DFT results

| formula | symmetry | theory | remark | result |
|---|---|---|---|---|
| ordered Cd0.5Zn0.5O | P3m1, #156 | revPBE | - | V/N 14.7 A^3/atom |
| Se1 Te2 Zn3 | P3m1, #156 | Stillinger-Weber (force field) | without LO-TO splitting | ω_max(Γ) 310 cm-1 |